ordered Sn0.5Si0.5O2 in R-3m by SevenNet-l3i5 (machine-learned potential) (remark: without LO-TO splitting) → top optical phonon 1158 cm⁻¹
YBiAl2O6 in I-42m by SevenNet-l3i5 (machine-learned potential) (remark: without LO-TO splitting) → top optical phonon 732 cm⁻¹